Calculated properties

Q: What does r²SCAN give for CoAl4 (space group Cmmm)?
A: The elastic constant (C44) is 90.5 GPa, the elastic constant (C55) is 60.7 GPa and the elastic constant (C66) is 93.6 GPa.